Simulation summary

## As_Ga near the Al₂O₃/As-terminated In₀.₅Ga₀.₅As(001) interface, 2.3 Å into the In₀.₅Ga₀.₅As from its upper (001) interface with Al₂O₃, arsenic-terminated (interface 1)
HISS results
remark: one site in one model; the same calculation in HSE06 missed its lab check
ε(+2/+1) − E_VBM, In₀.₅Ga₀.₅As: 0.15 eV
ε(+1/0) − E_VBM, In₀.₅Ga₀.₅As: 0.43 eV